Calculated properties

* rhombohedral YInTeS (R3m, #160): r²SCAN+rVV10 NN Y–S separation 2.70 Å, NN Y–Te separation 3.14 Å, NN In–Te separation 3.17 Å
* hexagonal NaSb<sub>3</sub>F<sub>10</sub> (P6<sub>3</sub>, #173): r²SCAN NN Sb–F separation 1.94 Å, NN Na–F separation 2.31 Å
* tetragonal LaGdZn<sub>2</sub>Sb<sub>2</sub>O<sub>2</sub> (P4mm, #99): r²SCAN NN Gd–O separation 2.32 Å, NN La–O separation 2.40 Å, NN Zn–Sb separation 2.71 Å
* Eu3Ge5 (Cmcm): r²SCAN nearest-neighbour Ge–Ge distance 2.62 Å, NN Eu–Ge separation 3.02 Å
* orthorhombic CeNi<sub>2</sub>Sn (Pmma, #51): r²SCAN nearest-neighbour Ni–Ni distance 2.53 Å, NN Ni–Sn separation 2.58 Å, NN Ce–Ni separation 2.66 Å
* monoclinic LiTlNpBr<sub>5</sub> (C2/c, #15): r²SCAN+rVV10 NN Li–Br separation 2.49 Å, NN Np–Br separation 2.88 Å, NN Tl–Br separation 3.25 Å
* Cs2Tl2MnCl6 (C2/m): r²SCAN+U+rVV10 NN Mn–Cl separation 2.57 Å, NN Tl–Cl separation 3.01 Å, NN Cs–Cl separation 3.38 Å
* hexagonal Sr<sub>3</sub>Ga<sub>2</sub>Al<sub>4</sub> (P-6m2, #187): r²SCAN nearest-neighbour Al–Al distance 2.57 Å, NN Ga–Al separation 2.57 Å, nearest-neighbour Ga–Ga distance 2.57 Å, NN Sr–Ga separation 3.46 Å, NN Sr–Al separation 3.49 Å
* orthorhombic YbGa<sub>2</sub>Ge<sub>3</sub> (Cmc2<sub>1</sub>, #36): r²SCAN NN Ga–Ge separation 2.46 Å, nearest-neighbour Ge–Ge distance 2.51 Å, NN Yb–Ge separation 3.03 Å, NN Yb–Ga separation 3.04 Å
* tetragonal Sc<sub>2</sub>HfAl (P4/mmm, #123): r²SCAN NN Sc–Al separation 2.97 Å, NN Sc–Hf separation 3.17 Å
* tetragonal Y<sub>5</sub>Ir<sub>2</sub>Pd (I4/mcm, #140): r²SCAN NN Y–Ir separation 2.84 Å, NN Y–Pd separation 3.20 Å
* orthorhombic LiFePO<sub>4</sub> (Pnma, #62): r²SCAN+U NN P–O separation 1.52 Å, NN Fe–O separation 2.06 Å, NN Li–O separation 2.08 Å
* B2 NdHg: r²SCAN NN Nd–Hg separation 3.30 Å
* monoclinic Cs<sub>3</sub>Ca<sub>2</sub>PaTe<sub>6</sub> (C2/m, #12): r²SCAN+rVV10 NN Pa–Te separation 3.02 Å, NN Ca–Te separation 3.19 Å, NN Cs–Te separation 3.75 Å
* SrGdAuTe3 (Cmcm): r²SCAN+rVV10 NN Au–Te separation 2.75 Å, NN Gd–Te separation 3.12 Å, NN Sr–Te separation 3.37 Å
* monoclinic Sc<sub>3</sub>Se<sub>2</sub>S<sub>2</sub> (C2/m, #12): r²SCAN NN Sc–S separation 2.54 Å, NN Sc–Se separation 2.72 Å
* monoclinic Y<sub>4</sub>AgTeSe<sub>2</sub> (P2/m, #10): r²SCAN+rVV10 NN Y–Se separation 2.85 Å, NN Ag–Y separation 2.95 Å, NN Y–Te separation 3.03 Å
* Mg2GeO4 (Fddd): r²SCAN NN Ge–O separation 1.75 Å, NN Mg–O separation 2.00 Å
* RbCaTiF6 (Imma): r²SCAN+U NN Ti–F separation 1.95 Å, NN Ca–F separation 2.20 Å, NN Rb–F separation 2.92 Å
* monoclinic Y<sub>4</sub>PTeS<sub>2</sub> (P2/m, #10): r²SCAN NN Y–S separation 2.71 Å, NN Y–P separation 2.80 Å, NN Y–Te separation 3.02 Å
* MnTe2 (R-3m): r²SCAN+rVV10 NN Mn–Te separation 2.71 Å
* orthorhombic Fr<sub>2</sub>PdO<sub>2</sub> (Immm, #71): r²SCAN NN Pd–O separation 2.13 Å, NN Fr–O separation 3.14 Å
* tetragonal TiNb<sub>5</sub>Sb<sub>2</sub> (P-4m2, #115): r²SCAN NN Ti–Nb separation 2.62 Å, nearest-neighbour Nb–Nb distance 2.64 Å, NN Nb–Sb separation 2.92 Å
* RbCuCl3 (Pbcn): r²SCAN+U+rVV10 NN Cu–Cl separation 2.29 Å, NN Rb–Cl separation 3.36 Å